formula; space group; system; method; remark; result
HgZnSe2; I-42d; -; MACE-MPA-0 (machine-learned potential); -; "elastic constant C44 26.72 GPa; Poisson's ratio (Voigt–Reuss–Hill average) 0.335; longitudinal wave velocity of the polycrystalline aggregate 3.273 km s⁻¹; transverse wave speed c_T in a polycrystalline solid 1.632 km s⁻¹; Θ_D (elastic) 181.6 K"
Mg8Au3Bi2; Cmmm; neutral Au vacancy (12-fold site), 26-atom cell; r2SCAN; doubtful; near-Fermi-level density of states (DOS, window half-width ≈ 0.4 eV) 0.287 states/eV per atom
CoPt9Ni2; P4/mmm; Zn at the Ni position (Zn_Ni), site fraction 1/8; PBEsol; -; substitutional energy -1.01 eV
Bi2Sb4Se3Te6; Cm; isolated sheet, 1-layer-thick film; rVV10; doubtful; EA 4.66 eV
Bi3S4; R-3m; P at the S position (P_S) (3-fold site), site fraction 1/16; optB86b-vdW; -; near-Fermi-level density of states (DOS, window half-width ≈ 0.4 eV) 0.303 states/eV per atom
Ag2GaAlSe4; I-4; neutral Al vacancy defect (Vac_Al), supercell size: 32 atoms, reference: pure elements; AM05; doubtful: it includes the strain energy of another functional's geometry; formation energy 4.01 eV
Hf2Co6B; P4/mmm; neutral Co antisite on the Hf site (Co_Hf), supercell size: 36 atoms, reference: pure elements; r2SCAN; doubtful; formation energy 2.04 eV
TiMoAlC; P63mc; neutral C antisite on the Al site (C_Al), 32-atom simulation cell; vdW-DF3-opt2; -; near-Fermi-level density of states (DOS, window half-width ≈ 0.4 eV) 0.469 states/eV per atom
(11-20)-oriented Ti2GaC surface; R-3m; 9.1-Å-thick slab; HSE06; -; near-Fermi-level density of states (DOS, window half-width ≈ 0.2 eV) 0.454 states/eV per atom
Nb7S12; C2/m; isolated sheet, 2L; rev-vdW-DF2; -; WF 6.20 eV
clinopyroxene MgGeO3; C2/c; Pb substituting for Mg (site 1 of 2), 25% Pb; HSE06; -; "a-axis lattice constant 9.922 Å; unit cell dimension b 9.648 Å; cell length c 5.274 Å; mean dopant–neighbour distance over the 6 closest atoms 2.467 Å; volume change per atom 13.13 %"
Ir6NiGa5; Immm; (001) surface, 12.7 Å film; PBEsol; -; WF 5.13 eV
Pb3Sn2SeTe4; I4/mmm; (001) surface, 15.8 Å film; HSE06; -; "average distance from each atom to its closest neighbor 3.085 Å; film thickness (nucleus to nucleus) 12.49 Å; shortest interatomic contact 3.045 Å"
manganese; I-43m; Ag substitutional (Ag_Mn) (site 4 of 4), site fraction 1/29; PBEsol; doubtful: the cells may be in different spin or electronic states, so their differences needn't come from the stated change; substitutional energy 2.71 eV
CaHfGeO5; C2/c; F at the O position (F_O) (site 1 of 3), site fraction 1/20; r2SCAN+rVV10; -; substitutional energy 1.24 eV
Sc2Co2Zn; Immm; (100) surface, 7.9 Å film; r2SCAN; -; "average distance from each atom to its closest neighbor 2.391 Å; film thickness (nucleus to nucleus) 6.025 Å; shortest interatomic contact 2.189 Å"
(110)-oriented Sc4TiIr5 surface; P4/mmm; 4.4-Å-thick slab; HSEsol; doubtful; near-Fermi-level density of states (DOS, window half-width ≈ 0.2 eV) 0.382 states/eV per atom
BaRa2Al3Si3H3; R3; -; r2SCAN; -; formation energy from the elements -0.48 eV atom⁻¹
HfZrTaSe6; -; neutral Hf vacancy defect (Vac_Hf) in a sheet, supercell size: 36 atoms, reference: pure elements; r2SCAN-L; doubtful: it includes the strain energy of another functional's geometry; formation energy 3.68 eV
CoSI; C2/m; sheet, 2 layers; HSE06; -; calculated band gap 1.46 eV
La5YC3Se3; Cm; -; HSE06; doubtful; reciprocal of the direction-averaged inverse hole effective mass 0.782 mₑ
NiZrGeAs; P4/nmm; (100) surface, 5.6 Å film; HSE06; -; WF 4.53 eV
CaPdAuGa2; -; slab cut parallel to the (100) plane, thickness t ≈ 8 Å (ordered-cell indices); WC; -; calculated band gap 0.00 eV
Rb2TiBr2Cl4; I4/mmm; -; PBEsol; doubtful; reciprocal of the direction-averaged inverse hole effective mass 1.226 mₑ